First-principles data

PW91 gives BaCaRu2O6 [Fm-3m, No. 225] (remark: doubtful: the cell and its end members may not have kept one structure) a formation energy referenced to the Pm-3m phases of BaRuO3 and CaRuO3 of 13.03 meV per atom.